DFT results

Calculations on the Bi_C defect in diamond (carbon) (charge state +1) with PBEsol (partly with r2SCAN force constants) + T-matrix (remark: not checked against measurements; from a small supercell, whose images affect the defect strongly) yield a ν_res, lowest resonant scattering frequency of phonons, sharp or broad, from phase shifts of 4.9 THz.

Calculations on Zn at the B position in cubic boron nitride (q = -1) with r2SCAN + T-matrix (remark: not checked against measurements; the defect's scattering is probably a little low; a charged defect's resonance can depend on the cell's size) yield a ν_res, lowest resonant scattering frequency of phonons, sharp or broad, from phase shifts of 7.0 THz.

Calculations on Er at the C position in 4H-carborundum (4H phase, Er displaced from the quasi-cubic C site on relaxation, +2 charge state with 1 unpaired spin) with r2SCAN + T-matrix (remark: not checked against measurements; the defect's scattering is probably a little low; a charged defect's resonance can depend on the cell's size; leaves out scattering by the defect's spin or reorientation) yield a ν_res, lowest resonant scattering frequency of phonons, sharp or broad, from phase shifts of 2.2 THz.

Calculations on Sc on Zn's site in ZnInGaO4 (space group R3m) (ordered model, charge +1) with HSE06 (partly with r2SCAN force constants) + T-matrix (remark: not checked against measurements; the defect's scattering is probably a little low; a charged defect's resonance can depend on the cell's size; the real, disordered material conducts heat much less well) yield a ν_res, lowest resonant scattering frequency of phonons, sharp or broad, from phase shifts of 3.0 THz.

Calculations on the Mo_Ga defect in alpha-gallium(III) oxide (charge state +3) with PBEsol (partly with r2SCAN force constants) + T-matrix (remark: not checked against measurements; the defect's scattering is probably a little low; a charged defect's resonance can depend on the cell's size; the change in the bonds probably reaches beyond the atoms calculated) yield a ν_res, lowest resonant scattering frequency of phonons, sharp or broad, from phase shifts of 2.9 THz.